First-principles data

elementary step CH<sub>3</sub>N* → CH<sub>2</sub>N* + H* at the N/Ti-terminated (100) surface of TiN | harmonic transition-state theory on r2SCAN+rVV10//rev-vdW-DF2 (remark: the same calculation in rev-vdW-DF2 missed its lab check on barriers) | lg(k<sub>fwd</sub>/s⁻¹) at 200 °C 2.7 | lg(k<sub>fwd</sub>/s⁻¹) at 300 °C 4.4 | lg(k<sub>fwd</sub>/s⁻¹) at 400 °C 5.6 | log10(k<sub>rev</sub>/s⁻¹) at 300 °C, per site at unit coverages 9.6
dissociation of adsorbed BH<sub>2</sub>Cl into adsorbed BHCl and H on Mo(110) | harmonic transition-state theory on optB88-vdW//rev-vdW-DF2 (remark: the same calculation in rev-vdW-DF2 missed its lab check on barriers) | lg(k<sub>fwd</sub>/s⁻¹) at 200 °C 9.0 | lg(k<sub>fwd</sub>/s⁻¹) at 300 °C 9.9 | lg(k<sub>fwd</sub>/s⁻¹) at 400 °C 10.5 | log10(k<sub>rev</sub>/s⁻¹) at 300 °C, per site at unit coverages 8.5 | log10 of the reaction probability per gas-surface collision at 300 °C 0.0
loss of one H atom from adsorbed N(CH<sub>3</sub>)<sub>2</sub> to the surface, forming CH<sub>3</sub>NCH<sub>2</sub>* and H*, on Si-terminated MoSi<sub>2</sub>(112) in the tetragonal phase | harmonic transition-state theory on optB88-vdW//rev-vdW-DF2 (remark: the same calculation in rev-vdW-DF2 missed its lab check on barriers) | lg(k<sub>fwd</sub>/s⁻¹) at 200 °C 1.2 | lg(k<sub>fwd</sub>/s⁻¹) at 300 °C 3.1 | lg(k<sub>fwd</sub>/s⁻¹) at 400 °C 4.5 | log10(k<sub>rev</sub>/s⁻¹) at 300 °C, per site at unit coverages 6.2
dissociation of adsorbed cyclo[C(CHCH)CHCHCHCH] into cyclo[C(CHC)CHCHCHCH]* and H* on Ru(0001) | harmonic transition-state theory on r2SCAN+rVV10//rev-vdW-DF2 (remark: the same calculation in rev-vdW-DF2 missed its lab check on barriers) | lg(k<sub>fwd</sub>/s⁻¹) at 200 °C 10.5 | lg(k<sub>fwd</sub>/s⁻¹) at 300 °C 11.0 | lg(k<sub>fwd</sub>/s⁻¹) at 400 °C 11.4 | log10(k<sub>rev</sub>/s⁻¹) at 300 °C, per site at unit coverages 7.6